DFT results

GW (G0W0@PBEsol) predicts that CsKCl$_{2}$ (space group R-3m, no. 166) has a calculated smallest direct gap of 7.642 eV. MS2 predicts that K$_{3}$Br$_{2}$I (space group P-6m2, no. 187) (in the Tl$_{3}$Br$_{2}$I lattice) has a calculated smallest direct gap of 4.254 eV. HSE03 gives ScLuAl$_{2}$O$_{6}$ (space group P-3m1, no. 164) a calculated smallest direct gap of 5.646 eV. HSE06@PBE gives Al$_{2}$Ge$_{4}$O$_{11}$ (space group P-1, no. 2) (uniaxial strain ε = +1% along [010]) a calculated smallest direct gap of 4.209 eV. DFT-PBEsol predicts that Sc$_{3}$Y$_{2}$GaN$_{6}$ (space group R3, no. 146) (in the Sc$_{3}$In$_{2}$GaN$_{6}$ lattice) has a calculated smallest direct gap of 2.931 eV. HSE03 predicts that CSi2O6 (space group C2) has a calculated smallest direct gap of 8.257 eV. DFT (LDA) predicts that Sn$_{2}$GeSiO$_{8}$ (space group Pm, no. 6) (+1.5% isotropic strain within the (001) plane) has a calculated smallest direct gap of 1.286 eV. GLLB-SC gives Al2GaInP4 (space group P-42m) (uniaxial strain ε = -1.2% along [001]) a calculated smallest direct gap of 2.566 eV. DFT-HSE06 predicts that wurtzite SiGe has a calculated smallest direct gap of 1.111 eV. HSE06@PBE predicts that trigonal K$_{2}$GeF$_{6}$ (uniaxial strain ε = -0.5% along [0001]) has a calculated smallest direct gap of 8.480 eV. DFT-PBEsol gives Ga2PAs (space group Cmm2) (-2% uniaxial strain along [100]) a calculated smallest direct gap of 1.015 eV. Experimentally, GaP0.5As0.5 (alloy, F-43m) has a smallest direct gap of 2.04 eV (polycrystal, 1e+17 carriers per cm³, 300 K, electroreflectance). DFT-HSE06 predicts that InGaSb$_{2}$ (space group P3m1, no. 156) (uniaxial strain ε = -1.5% along [0001]) (remark: doubtful: the k-points may have missed a band edge, or a crossing of bands) has a calculated smallest direct gap of 0.188 eV. Measurements on unstrained Ga0.5In0.5Sb (alloy, F-43m) find a band gap of 0.34 eV.